First-principles data

DFT (PBEsol) predicts that a film with its surfaces parallel to the (001) planes of Sc$_3$Ir$_2$Ga$_4$ (about 14 Å thick (on the ordered crystal's own axes), with Zn for the outermost Ga) has an E$_{vac}$ − E$_F$ of 3.92 eV.
HISS predicts that the orthorhombic MnFe$_2$Ga(010) surface in Immm, orthorhombic (6.0 Å film) (remark: doubtful) has an E$_{vac}$ − E$_F$ of 4.45 eV.
DFT (PBEsol) gives the monoclinic Mn$_2$Zn$_5$(100) surface in C2/c, monoclinic (11.7 Å film) (remark: not the ground state) an E$_{vac}$ − E$_F$ of 4.28 eV.
DFT (PBEsol) predicts that the (010) surface of V3W3Cr2 in Immm (6.4 Å film) has an E$_{vac}$ − E$_F$ of 4.89 eV.
DFT (PBEsol) gives the hexagonal IrZnIn$_2$(0001) surface in P6$_3$/mmc, hexagonal (8.6 Å film) an E$_{vac}$ − E$_F$ of 3.81 eV.
r2SCAN+SOC predicts that the rhombohedral PdAuBi$_6$(11$\bar{2}$0) surface in R$\bar{3}$, rhombohedral (3.5 Å film) has an E$_{vac}$ − E$_F$ of 4.31 eV.
r2SCAN+rVV10 predicts that the orthorhombic La$_3$Ni$_3$Ge$_2$(001) surface in Cmcm, orthorhombic (7.9 Å film) has an E$_{vac}$ − E$_F$ of 3.29 eV.
r2SCAN meta-GGA gives a film with its surfaces parallel to the (100) planes of Ta$_4$W (about 7 Å thick ({210} on the underlying cubic axes)) an E$_{vac}$ − E$_F$ of 4.04 eV.
DFT (PBEsol) gives the tetragonal BaCuSn$_3$(100) surface in I4mm, tetragonal (4.9 Å film) an E$_{vac}$ − E$_F$ of 3.88 eV.
DFT (PBEsol) gives the (010) surface of FePt3Ni4 in Immm (3.7 Å film) an E$_{vac}$ − E$_F$ of 5.33 eV.
r2SCAN+SOC predicts that the (110) surface of MgZrRhIn in F-43m (11.6 Å film) has an E$_{vac}$ − E$_F$ of 3.86 eV.
BEEF-vdW gives the orthorhombic La$_2$Ir$_2$Cu(100) surface in Immm, orthorhombic (4.3 Å film) an E$_{vac}$ − E$_F$ of 2.87 eV.
HSE06 hybrid DFT gives the orthorhombic Mg$_2$Au$_3$Ag$_3$(010) surface in Immm, orthorhombic (9.6 Å film) (remark: doubtful) an E$_{vac}$ − E$_F$ of 4.26 eV.
DFT-LDA predicts that the orthorhombic Ca$_2$Ni(001) surface in Cmcm, orthorhombic (7.9 Å film) has an E$_{vac}$ − E$_F$ of 2.51 eV.
r2SCAN meta-GGA predicts that the trigonal Ti$_3$Co$_2$Cu(10$\bar{1}$0) surface in P$\bar{3}$m1, trigonal (14.5 Å film) (remark: doubtful) has an E$_{vac}$ − E$_F$ of 3.60 eV.
DFT (PBEsol) predicts that the tetragonal TaNbCrRu(110) surface in P4mm, tetragonal (10.9 Å film) has an E$_{vac}$ − E$_F$ of 4.64 eV.
HSE06 hybrid DFT gives the (100) surface of Fe10Si in C2/m (14.9 Å film) an E$_{vac}$ − E$_F$ of 3.83 eV.
r2SCAN meta-GGA gives the triclinic Pd$_{13}$Ni$_2$(010) surface in P$\bar{1}$, triclinic (12.6 Å film) an E$_{vac}$ − E$_F$ of 4.80 eV.
r2SCAN meta-GGA predicts that a film with its surfaces parallel to the (010) planes of Mn$_3$Fe$_2$Co (about 8 Å thick (on the ordered crystal's own axes), with Pt for the outermost Mn) (remark: doubtful) has an E$_{vac}$ − E$_F$ of 4.84 eV.
HSE06 hybrid DFT predicts that a film with its surfaces parallel to the (001) planes of thorium mononitride (about 13 Å thick, with Sc for the outermost Th) has an E$_{vac}$ − E$_F$ of 2.44 eV.
r2SCAN meta-GGA gives the orthorhombic Fe$_2$CoNi$_3$(100) surface in Cmmm, orthorhombic (6.9 Å film) an E$_{vac}$ − E$_F$ of 4.62 eV.
HSE06 hybrid DFT gives the hexagonal Hf$_4$GaAsN$_2$(11$\bar{2}$0) surface in P$\bar{6}$m2, hexagonal (8.2 Å film) an E$_{vac}$ − E$_F$ of 3.43 eV.
DFT-LDA predicts that the tetragonal VNi$_2$Al(110) surface in P4/mmm, tetragonal (5.6 Å film) has an E$_{vac}$ − E$_F$ of 4.71 eV.
r2SCAN+rVV10 gives a neutral nickel-on-selenium antisite in a sheet of Ni$_5$SiSe$_2$ (32-atom cell) (remark: doubtful) an E$_{vac}$ − E$_F$ of 4.40 eV.
HSE06 hybrid DFT gives the (110) surface of IrCoPtAl in P4mm (3.9 Å film) an E$_{vac}$ − E$_F$ of 4.66 eV.
HSE06 hybrid DFT predicts that the (10-10) surface of Ti2InN in P63/mmc (7.9 Å film) has an E$_{vac}$ − E$_F$ of 3.70 eV.
r2SCAN+rVV10 predicts that the orthorhombic Ti$_2$Ni$_2$GeSi(010) surface in Pmc2$_1$, orthorhombic (7.0 Å film) has an E$_{vac}$ − E$_F$ of 4.09 eV.
r2SCAN meta-GGA gives the (001) surface of Au3Ga2Al in Pmmn (10.5 Å film) an E$_{vac}$ − E$_F$ of 4.13 eV.
optB86b-vdW gives the orthorhombic IrNiGe$_2$(010) surface in Pmc2$_1$, orthorhombic (11.9 Å film) an E$_{vac}$ − E$_F$ of 4.95 eV.
HSE06 hybrid DFT predicts that the monoclinic Zr$_2$S$_3$(010) surface in C2/m, monoclinic (16.1 Å film) has an E$_{vac}$ − E$_F$ of 4.07 eV.
r2SCAN meta-GGA predicts that the (100) surface of BaCa in P4/nmm (14.0 Å film) has an E$_{vac}$ − E$_F$ of 2.49 eV.
DFT (PBEsol) gives a film with its surfaces parallel to the (100) planes of BaMnFeP$_2$ (about 8 Å thick, with Co for the outermost Mn) an E$_{vac}$ − E$_F$ of 3.82 eV.